DFT results

With r2SCAN, we obtain for ScMgNb (space group No. 129) a permittivity at 633 nm (ε1) of -9.3 and a permittivity at 633 nm (ε2) of 25. With r2SCAN, we obtain for La3Pt8Ga3 (space group C2/m) a permittivity at 633 nm (ε1) of -0.71 and a permittivity at 633 nm (ε2) of 20. Calculations on K3LiZn2F9 (space group No. 164) with r2SCAN yield a permittivity at 633 nm (ε1) of 0.91 and a permittivity at 633 nm (ε2) of 0.21. With r2SCAN, we obtain for Nb3InSn (space group No. 11) a permittivity at 633 nm (ε1) of 7.0 and a permittivity at 633 nm (ε2) of 22. With r2SCAN, we obtain for TiIr2 (space group No. 12) a permittivity at 633 nm (ε1) of 15 and a permittivity at 633 nm (ε2) of 33. With r2SCAN, we obtain for Nb3Rh2Pt (space group No. 123) a permittivity at 633 nm (ε1) of -4.4 and a permittivity at 633 nm (ε2) of 36. Calculations on K6PtAs2 (space group No. 166) with r2SCAN+rVV10 yield a permittivity at 633 nm (ε1) of 7.2 and a permittivity at 633 nm (ε2) of 3.6. With r2SCAN, we obtain for SrNiGa (space group No. 129) a permittivity at 633 nm (ε1) of -2.9 and a permittivity at 633 nm (ε2) of 10.